Calculated properties

With DFT-r2SCAN, we obtain for He in an interstitial position in RhLuO₃ perovskite (remark: in a cell of 20 atoms) a He–host binding energy for a single guest atom of -1.96 eV and a relaxation volume of one He interstitial of 5.6 Å³. Calculations on VTl₃O₄ (#44) with DFT-r2SCAN yield a D_calc of 7.68 g cm⁻³, an energy relative to competing phases of 7 meV/atom and an E_coh per atom of 4.45 eV atom⁻¹. With DFT-r2SCAN, we obtain for SrO3 (Aea2) an average volume per atom of 14 Å3/atom. With the study of doping limits (r²SCAN, against HSE06's band edges), we obtain for GaAlSb2 (I-42d) a p-type pinning energy relative to the VBM of -0.66 eV and an upper limit of the Fermi level under n-type doping, measured down from the CBM of 0.02 eV. With DFT-HSE06, we obtain for Pd₇Se₄ (#215) a magnetic moment of 0.1 μ_B/atom. Calculations on Si16S31 (P1) with derived from HSE06, and from the study of self-trapping (r²SCAN+rVV10, with the carrier's self-interaction removed), with any spin-orbit correction yield a calculated E_g (incl. any SOC shift) − STH level depth of 1.67 eV. With DFT-r2SCAN, we obtain for Ga₉Cu₂Ca₃ (#71) a B_0 of 68 GPa. Calculations on WScC₂ (#141) with DFT-r2SCAN yield a D_calc of 9.58 g cm⁻³, an E_coh per atom of 7.24 eV atom⁻¹ and a total DOS at the Fermi energy of 0.227 per eV per atom. Calculations on V₄SrO₁₀ (#2) with r²SCAN+U yield a shear modulus μ of 46 GPa and a tensile modulus of 119 GPa. Calculations on the (0001) surface plane of ordered Ga₀.₅Al₁.₅O₃ (#148) with DFT-r2SCAN yield an energy change upon NH₃ adsorption on a metal or metalloid ion of -1.68 eV. With DFT-r2SCAN, we obtain for pyrochlore Ti₂Y₂O₇ a weighted surface energy of the Wulff shape of 1.11 J/m², a flatness of the crystal's equilibrium form of 1, an elongation of the equilibrium crystal habit of 1, a sphericity Ψ of the equilibrium particle shape of 0.91 and a formation energy E_f of 5 nm NPs of -3.539 eV atom⁻¹. Calculations on Ir₆LaPbNaB₇N₇Te₁₂ (#143) with r²SCAN+rVV10 yield an average volume per atom of 20 Å3/atom. With r²SCAN+U+rVV10, we obtain for MoSiO₅ (#85) a shear modulus μ of 51 GPa and a tensile modulus of 116 GPa. Calculations on GeAs2 (Pnnm) with DFT-r2SCAN yield a D_calc of 5.76 g cm⁻³, an energy relative to competing phases of 210 meV/atom, an E_coh per atom of 3.06 eV atom⁻¹ and a total DOS at the Fermi energy of 0.32 per eV per atom. Calculations on Pb21IrV6O28(PO4)7 (R3) with r²SCAN+rVV10 yield an average volume per atom of 14 Å3/atom. With DFT-r2SCAN, we obtain for the (0001) surface of CsBC8 (P63/mmc) a work function of 1.1 eV. With r²SCAN+rVV10, we obtain for BeHgO₂ (#4) a heat of formation of -1.7 eV atom⁻¹. Calculations on In₂MnI₄ (#121) with r²SCAN+U+rVV10 yield a largest local moment of 4.57 Bohr magnetons, a saturation magnetisation μ_0M_s of 0.00 T and an energy change from FM to the most stable non-FM ordering of -3 meV per magnetic atom. With r²SCAN+rVV10, we obtain for MnGeO₄ (#65) a magnetic moment of 0.0 μ_B/atom. Calculations on LiBTeO₅ (#9) with DFT-r2SCAN yield a heat of formation of -1.8 eV atom⁻¹. With DFT-HSE06, we obtain for KAgC₂N₂ (#163) a calculated direct gap E_g^dir of 4.06 eV and a calculated E_g (with SOC) of 4.03 eV. With DFT-r2SCAN, we obtain for Ir₆Mg₂B (#225) a B_0 of 253 GPa. Calculations on NaZr4Al3C5Sb2 (P-6m2) with DFT-r2SCAN yield a heat of formation of -0.6 eV atom⁻¹. Calculations on BiPb₂Te₄ (#166) with r²SCAN+rVV10 yield an average volume per atom of 35 Å3/atom.